* α-cristobalite SiO$_2$(101) slab bearing 4.9 single silanols (≡Si-OH) per square nanometer of surface, band of the Si-O stretch of OH bonded to Ga and Si (one mode per cell) at the reacting site before the step Ga-O-H* + HfCl4 → Ga-O-HfCl3* + HCl (earlier: GaMe3 binds at O-H and loses Me as CH4, then H2O replaces the grafted group's Me with OH, releasing CH4 (twice)), 1.6 nm² supercell: r2SCAN+rVV10 bond length averaged over the stretching bonds 1.683 angstrom, interatomic force constant along the bond axis, from the Cartesian Hessian 18.3 eV/Å², contribution of the assigned motion to the band 80 %